r2SCAN gives orthorhombic titanium bismuth antimonide Ti3Bi2Sb (Cmcm, no. 63) (on the lattice of Hf3Bi2Sb) a ⟨dNN⟩ of 2.872 angstrom and an average Ti-site bond length (9 nearest neighbors) of 3.123 angstrom.

PBEsol predicts that RbMnBiCl6 (P312) (on the lattice of CsMnBiCl6) has a ⟨dNN⟩ of 2.643 angstrom and an average Rb-site bond length (6 nearest neighbors) of 3.420 angstrom.

r2SCAN gives cubic intermetallic YbPt (Pm-3m, no. 221) (+2.4% biaxial strain in the (111) plane, other dimensions held) (remark: doubtful) a ⟨dNN⟩ of 2.979 angstrom, a minimum distance from Pt to its nearest neighbors of 2.979 angstrom and a largest Pt–ligand distance in the first coordination shell of 3.042 angstrom.

HSE06+D3 predicts that trigonal Al2Ga6Se5S3 (P3m1, no. 156) (+3% biaxial strain in the (0001) plane, other dimensions held) has a ⟨dNN⟩ of 2.435 angstrom, a minimum distance from Ga to its nearest neighbors of 2.402 angstrom and a largest Ga–ligand distance in the first coordination shell of 2.506 angstrom.

r2SCAN gives Zr2Pt2GaAl (P-6m2) (+4.5% shear strain between [1-100] and [0001]) a ⟨dNN⟩ of 2.693 angstrom, a minimum distance from Zr to its nearest neighbors of 2.916 angstrom and a largest Zr–ligand distance in the first coordination shell of 3.044 angstrom.

r2SCAN+D3(BJ) gives monoclinic palladium tin sulfide Pd2SnS6 (C2/m, no. 12) (on the lattice of Pd2GeS6) a ⟨dNN⟩ of 2.384 angstrom and an average Sn-site bond length (6 nearest neighbors) of 2.517 angstrom.

r2SCAN gives BaNiPdP4 (I-4m2) (-1.5% uniaxial strain along [100], other dimensions held) a ⟨dNN⟩ of 2.380 angstrom, a minimum distance from Ba to its nearest neighbors of 3.253 angstrom and a largest Ba–ligand distance in the first coordination shell of 3.759 angstrom.

PBEsol gives LiHg2TlSe4 (I-42m) (on the lattice of LiHg2TlS4) a ⟨dNN⟩ of 2.424 angstrom and an average Se-site bond length (4 nearest neighbors) of 2.516 angstrom.

r2SCAN gives monoclinic intermetallic AlNi (C2/m, no. 12) (+3% biaxial strain in the (001) plane, other dimensions held) a ⟨dNN⟩ of 2.431 angstrom, a minimum distance from Ni to its nearest neighbors of 2.411 angstrom and a largest Ni–ligand distance in the first coordination shell of 2.863 angstrom.

HSE06 gives 2H-ScCuO2 (P63/mmc) (+3% shear strain between [11-20] and [1-100]) a ⟨dNN⟩ of 1.904 angstrom, a minimum distance from O to its nearest neighbors of 1.836 angstrom and a largest O–ligand distance in the first coordination shell of 1.836 angstrom.

r2SCAN gives orthorhombic zirconium niobium iron phosphide ZrNbFe2P2 (Pmn2_1, no. 31) (+3% shear strain between [001] and [010]) a ⟨dNN⟩ of 2.364 angstrom, a minimum distance from Fe to its nearest neighbors of 2.220 angstrom and a largest Fe–ligand distance in the first coordination shell of 2.509 angstrom.

PBEsol gives orthorhombic intermetallic Hf2Ti2Mn3Ir (Pmmm, no. 47) (+1.6% biaxial strain in the (100) plane, other dimensions held) a ⟨dNN⟩ of 2.659 angstrom, a minimum distance from Mn to its nearest neighbors of 2.619 angstrom and a largest Mn–ligand distance in the first coordination shell of 2.694 angstrom.

HSE06 predicts that tetragonal AgLa2LiO2Se2 (P-4m2, no. 115) (on the lattice of LiLa2AgO2S2) has a ⟨dNN⟩ of 2.480 angstrom and an average Se-site bond length (4 nearest neighbors) of 2.611 angstrom.

r2SCAN predicts that triclinic intermetallic Ni12AlAgCu2 (P-1, no. 2) (+3% biaxial strain in the (010) plane, other dimensions held) has a ⟨dNN⟩ of 2.473 angstrom, a minimum distance from Ag to its nearest neighbors of 2.575 angstrom and a largest Ag–ligand distance in the first coordination shell of 2.634 angstrom.

r2SCAN gives orthorhombic titanium niobium silicide Ti3NbSi2 (Fmm2, no. 42) (on the lattice of ZrTi3Si2) a ⟨dNN⟩ of 2.622 angstrom and an average Nb-site bond length (15 nearest neighbors) of 3.045 angstrom.

r2SCAN gives cubic intermetallic Ta6PtAl (Pm-3, no. 200) (on the lattice of V6PtAl) a ⟨dNN⟩ of 2.460 angstrom and an average Ta-site bond length (14 nearest neighbors) of 2.778 angstrom.

r2SCAN predicts that orthorhombic ordered LaGe0.25Si0.75 (Pmm2, no. 25) (+1.5% biaxial strain in the (001) plane, other dimensions held) has a ⟨dNN⟩ of 2.898 angstrom, a minimum distance from La to its nearest neighbors of 3.195 angstrom and a largest La–ligand distance in the first coordination shell of 3.357 angstrom.

PBEsol gives ferroelectric perovskite TiCdO3 (Pna2_1, no. 33) (-2.25% biaxial strain in the (010) plane, other dimensions held) a ⟨dNN⟩ of 1.993 angstrom, a minimum distance from Ti to its nearest neighbors of 1.934 angstrom and a largest Ti–ligand distance in the first coordination shell of 1.950 angstrom.

HSE06+D3 predicts that triclinic C4Br4S3 (P-1, no. 2) (+1.5% biaxial strain in the (010) plane, other dimensions held) has a ⟨dNN⟩ of 1.706 angstrom, a minimum distance from Br to its nearest neighbors of 1.849 angstrom and a largest Br–ligand distance in the first coordination shell of 2.206 angstrom.

HSE06 predicts that orthorhombic cesium vanadium oxide Cs3VO4 (Imm2, no. 44) (on the lattice of Cs3TaO4) has a ⟨dNN⟩ of 2.165 angstrom and an average V-site bond length (4 nearest neighbors) of 1.717 angstrom.

PBEsol gives tetragonal intermetallic MnFe8Pt3Pd4 (P4mm, no. 99) (on the lattice of MnFe8Co3Pd4) a ⟨dNN⟩ of 2.513 angstrom and a mean radius of the first coordination shell around the platinum site of 2.619 angstrom.

r2SCAN gives tetragonal intermetallic CdGa2 (I4/mmm, no. 139) (on the lattice of InGa2) a ⟨dNN⟩ of 2.933 angstrom and an average Cd-site bond length (14 nearest neighbors) of 3.239 angstrom.

r2SCAN gives trigonal Ta3TiC2Pb2 (P3m1, no. 156) (on the lattice of Ta3TiC2Ge2) a ⟨dNN⟩ of 2.282 angstrom and an average Pb-site bond length (6 nearest neighbors) of 2.801 angstrom.

r2SCAN gives tetragonal intermetallic Nb2Co3 (I4/mmm, no. 139) (on the lattice of Nb2Ru3) a ⟨dNN⟩ of 2.707 angstrom and an average Co-site bond length (14 nearest neighbors) of 2.904 angstrom.